Computed values

[r2SCAN+rVV10 with HSE06 band edges] SrBa2As4 in Fdd2, No. 43, C dopant on an As site (C_As), site 16b at 0.08 0 0.01, in the growth that favours it most: formation energy with Fermi level in mid gap = 3.22 eV
[r2SCAN+rVV10 with HSE06 band edges] Ge3SeS2 in P21/m, V on Ge's site, site 2e at 0.26 0.25 0.49, in the growth that favours it most (remark: further charges may be stable): formation energy with Fermi level in mid gap = 1.35 eV
[r2SCAN+rVV10 with HSE06 band edges] Sr4Se3S in P4/mmm, No. 123, H at an interstitial site (H_i), in the growth that favours it most: formation energy with Fermi level in mid gap = 1.73 eV
[r2SCAN with HSE06 band edges] ZnMg3O4 in Pm-3m, No. 221, interstitial Zn (Zn_i), in the growth that favours it most (remark: further charges may be stable): formation energy with Fermi level in mid gap = 5.85 eV
[r2SCAN with HSE06 band edges] tantala in Cm, No. 8, Sm dopant on a Ta site (Sm_Ta), site 2a at 0.48 0 0.45, in the growth that favours it most: formation energy with Fermi level in mid gap = 3.02 eV
[r2SCAN+rVV10 with HSE06 band edges] C16H13ClO2S in P-1, No. 2, N dopant on an O site (N_O), site 2i at 0.16 0.33 0.49, in equilibrium with the phases into which the crystal would decompose: formation energy with Fermi level in mid gap = 1.54 eV
[r2SCAN with HSE06 band edges] olivine-type Mg2GeSe4, Sb dopant on a Ge site (Sb_Ge), in the growth that favours it most: formation energy with Fermi level in mid gap = 0.85 eV
[r2SCAN with HSE06 band edges] GaInCu2S4 in I-4, No. 82, Mg dopant on an In site (Mg_In), in the growth that favours it most: formation energy with Fermi level in mid gap = 0.12 eV